First-principles data

4H-SiC, pair made of nitrogen in an interstitial position and oxygen in an interstitial position, 4H polytype, charge +2, spin 1/2, about Cs symmetry, nucleus: Si with 4 C at 1.86 to 1.97 Å, 2.81 Å from the atom with the most spin, mean of 2 alike by r2SCAN on HSE06 geometries (remark: the isotropic part lacks core polarization) → isotropic ²⁹Si hyperfine coupling a -45.9 MHz, axial ²⁹Si hyperfine coupling b (A∥ = a + 2b) -8.52 MHz
c-Si, titanium in an interstitial position, charge +2, spin 1, about C3v symmetry, nucleus: Si with 4 Si at 2.36 to 2.47 Å and 1 Ti at 2.74 Å, 2.74 Å from the atom with the most spin, mean of 3 alike by PBEsol on HSE06 geometries (remark: the isotropic part lacks core polarization) → isotropic ²⁹Si hyperfine coupling a 2.27 MHz, axial ²⁹Si hyperfine coupling b (A∥ = a + 2b) -2.00 MHz
beta-Si3N4, pair made of titanium incorporated on the silicon sublattice and a vacant nitrogen site, charge -2, spin 1/2, on the N site with 3 Si at a mean 1.74 Å, about Cs symmetry, nucleus: Si with 4 N at 1.68 to 1.75 Å, 3.29 Å from the atom with the most spin by PBEsol on HSE06 geometries (remark: the isotropic part lacks core polarization) → isotropic ²⁹Si hyperfine coupling a -34.1 MHz, axial ²⁹Si hyperfine coupling b (A∥ = a + 2b) -1.60 MHz
zinc blende Si0.5Ge0.5, pair made of boron incorporated on the germanium sublattice and hydrogen in an interstitial position, an ordered alloy, charge -1, spin 1/2, about C3v symmetry, nucleus: Si with 4 Ge at 2.40 to 2.41 Å, 6.79 Å from the atom with the most spin, mean of 3 alike by PBEsol on HSE06 geometries (remark: this charge is never the stable one; probably depends on the cell's size; rough, as it's sensitive to the k-mesh; the isotropic part lacks core polarization) → isotropic ²⁹Si hyperfine coupling a -10.5 MHz, axial ²⁹Si hyperfine coupling b (A∥ = a + 2b) -0.05 MHz